Calculated properties

compound, system, theory, remark, energy relative to the polar phase [meV per 5-atom cell]
α-In2Se3-structured In2S3 single layer, "at +2% biaxial strain, in a form with sixfold metals and the middle anion moved along a lattice vector, on the polar form's lattice", r2SCAN, not checked against measurements, 74.84
an α-In2Se3-type monolayer of Ga2Se3, "in a form that is polar, but stacked as AbBaC, on the polar form's lattice", r2SCAN, not checked against measurements, 7.55
1L α-In2Se3, "in a form with sixfold metals and the middle anion centred (AbCaB), on its own relaxed lattice", r2SCAN, not checked against measurements, 111.42